First-principles data

crystal  symmetry  system  method  remark  result
TiCu2Al  Fm-3m  (110) surface, 4.2 Å film  r2SCAN  -  average distance from each atom to its closest neighbor 2.530 Å; slab thickness between the outermost nuclei 2.467 Å; separation of the closest pair of atoms 2.481 Å
AlB3P2As2  P3m1  (11-20) surface, 6.7 Å film  r2SCAN  -  average distance from each atom to its closest neighbor 2.005 Å; slab thickness between the outermost nuclei 6.448 Å; separation of the closest pair of atoms 1.857 Å
Fe5Al4Si  P4/mmm  (101)-oriented surface, 11.0 Å thick film  PBEsol  -  average distance from each atom to its closest neighbor 2.411 Å; slab thickness between the outermost nuclei 10.52 Å; separation of the closest pair of atoms 2.344 Å
ZrCu2Zn  Fm-3m  (110)-oriented surface, 8.7 Å thick film  r2SCAN  -  average distance from each atom to its closest neighbor 2.586 Å; slab thickness between the outermost nuclei 6.844 Å; separation of the closest pair of atoms 2.529 Å
Mg4HfAg5  P4/mmm  (101)-oriented surface, 9.4 Å thick film  r2SCAN  -  average distance from each atom to its closest neighbor 2.813 Å; slab thickness between the outermost nuclei 9.149 Å; separation of the closest pair of atoms 2.774 Å
Sc5RuPd4  P4/mmm  (110)-oriented surface, 6.9 Å thick film  r2SCAN  -  average distance from each atom to its closest neighbor 2.736 Å; slab thickness between the outermost nuclei 4.642 Å; separation of the closest pair of atoms 2.620 Å
NiSb2 (nickel diantimonide)  Pa-3  (001)-oriented surface, 9.3 Å thick film  r2SCAN  -  average distance from each atom to its closest neighbor 2.529 Å; slab thickness between the outermost nuclei 7.774 Å; separation of the closest pair of atoms 2.491 Å
AlIn2Se3  P1  sheet, 1 monolayer  HSE06+D3  -  average distance from each atom to its closest neighbor 2.492 Å; distance between the outermost atomic planes 5.162 Å; unit-cell parameter a 6.784 Å
Mn2Fe4Ni  R-3m  (11-20)-oriented surface, 4.8 Å thick film  PBEsol  doubtful  average distance from each atom to its closest neighbor 2.347 Å; slab thickness between the outermost nuclei 3.760 Å; separation of the closest pair of atoms 2.317 Å
InBi (indium bismuthide)  P4/nmm  (100)-oriented surface, 7.3 Å thick film  PBEsol  -  average distance from each atom to its closest neighbor 3.198 Å; slab thickness between the outermost nuclei 4.795 Å; separation of the closest pair of atoms 3.138 Å
In2BiO5  C2/c  (110)-oriented surface, 10.0 Å thick film  r2SCAN  -  average distance from each atom to its closest neighbor 2.049 Å; slab thickness between the outermost nuclei 9.544 Å; separation of the closest pair of atoms 1.953 Å
La5ScZn4  -  (110) film, ≈8 Å thick, Zn → Hg substitution at the outermost Zn sites  PBEsol  -  average distance from each atom to its closest neighbor 3.154 Å; distance between the outermost atomic planes 5.522 Å
HfZrS2Se2  C2/m  sheet, 1 monolayer  r2SCAN+D3(BJ)  -  average distance from each atom to its closest neighbor 2.585 Å; distance between the outermost atomic planes 3.180 Å; unit-cell parameter a 3.722 Å; b 6.430 Å
Rb2WF4Cl2  C2/m  (010)-oriented surface, 12.3 Å thick film  r2SCAN  -  average distance from each atom to its closest neighbor 2.258 Å; slab thickness between the outermost nuclei 11.48 Å; separation of the closest pair of atoms 1.872 Å
V7Co6  -  (10-11) film, ≈8 Å thick, Co → Ni substitution at the outermost Co sites  PBEsol  doubtful: the cells may differ in a second way, such as a distortion that only some of them made, so their differences needn't come from the stated change  average distance from each atom to its closest neighbor 2.342 Å; distance between the outermost atomic planes 7.341 Å; distance from a substituted site to the nearest host atom in the film 2.375 Å
Ti5Ni3  P4/mmm  (110)-oriented surface, 10.5 Å thick film  r2SCAN  -  average distance from each atom to its closest neighbor 2.475 Å; slab thickness between the outermost nuclei 8.765 Å; separation of the closest pair of atoms 2.401 Å
Pt2Ni2Cu5Al  C2  (100) surface, 8.4 Å film  r2SCAN  -  average distance from each atom to its closest neighbor 2.505 Å; slab thickness between the outermost nuclei 6.383 Å; separation of the closest pair of atoms 2.439 Å
CuBiS2  R-3m  (11-20)-oriented surface, 4.2 Å thick film  HSE06  -  average distance from each atom to its closest neighbor 2.246 Å; slab thickness between the outermost nuclei 1.701 Å; separation of the closest pair of atoms 2.150 Å
V3W  Fm-3m  (110)-oriented surface, 10.6 Å thick film  r2SCAN  -  average distance from each atom to its closest neighbor 2.555 Å; slab thickness between the outermost nuclei 8.397 Å; separation of the closest pair of atoms 2.518 Å
Mg2Cr2O7  C2/m  (110)-oriented surface, 14.8 Å thick film  r2SCAN  -  average distance from each atom to its closest neighbor 1.744 Å; slab thickness between the outermost nuclei 14.27 Å; separation of the closest pair of atoms 1.622 Å
MgIn8  -  (001) film, about 10 Å thick, with Cd for the outermost In  PBEsol  -  average distance from each atom to its closest neighbor 3.112 Å; distance between the outermost atomic planes 7.325 Å; distance from a substituted site to the nearest host atom in the film 3.136 Å
Ta2NbP  -  (010) film, ~14 Å thick, indexed on the ordered crystal's axes, outermost Nb replaced by V  PBEsol  -  average distance from each atom to its closest neighbor 2.512 Å; distance between the outermost atomic planes 12.53 Å; distance from a substituted site to the nearest host atom in the film 2.337 Å
Y2ZrZn3  P-3m1  (10-10)-oriented surface, 4.2 Å thick film  r2SCAN  -  average distance from each atom to its closest neighbor 2.871 Å; slab thickness between the outermost nuclei 2.956 Å; separation of the closest pair of atoms 2.843 Å
ZrNbSb  Pnma  (100)-oriented surface, 14.7 Å thick film  r2SCAN  -  average distance from each atom to its closest neighbor 2.815 Å; slab thickness between the outermost nuclei 13.31 Å; separation of the closest pair of atoms 2.684 Å
LaCo2Zn5  Immm  (010) surface, 7.2 Å film  r2SCAN  -  average distance from each atom to its closest neighbor 2.458 Å; slab thickness between the outermost nuclei 6.053 Å; separation of the closest pair of atoms 2.361 Å
Zn5SeTe4  Cm  (010)-oriented surface, 8.5 Å thick film  r2SCAN  -  average distance from each atom to its closest neighbor 2.527 Å; slab thickness between the outermost nuclei 6.934 Å; separation of the closest pair of atoms 2.396 Å
TiAl2  P6_3/mmc  (10-10)-oriented surface, 13.2 Å thick film  r2SCAN  -  average distance from each atom to its closest neighbor 2.637 Å; slab thickness between the outermost nuclei 12.36 Å; separation of the closest pair of atoms 2.410 Å
MgRh3In2  P-3m1  (10-10) surface, 11.6 Å film  r2SCAN  -  average distance from each atom to its closest neighbor 2.684 Å; slab thickness between the outermost nuclei 10.37 Å; separation of the closest pair of atoms 2.601 Å
MoCo3Al2  P4/mmm  (101) surface, 13.1 Å film  r2SCAN  -  average distance from each atom to its closest neighbor 2.423 Å; slab thickness between the outermost nuclei 12.29 Å; separation of the closest pair of atoms 2.365 Å
Na2CdSiSe4  I-4  (100)-oriented surface, 13.4 Å thick film  PBEsol  -  average distance from each atom to its closest neighbor 2.463 Å; slab thickness between the outermost nuclei 12.82 Å; separation of the closest pair of atoms 2.218 Å
Sc2Te3 (scandium(III) telluride)  Fddd  (001)-oriented surface, 18.2 Å thick film  HSE06  -  average distance from each atom to its closest neighbor 2.866 Å; slab thickness between the outermost nuclei 16.68 Å; separation of the closest pair of atoms 2.777 Å
Fe8Ni  I4/mmm  (110)-oriented surface, 11.9 Å thick film  r2SCAN  -  average distance from each atom to its closest neighbor 2.456 Å; slab thickness between the outermost nuclei 10.05 Å; separation of the closest pair of atoms 2.449 Å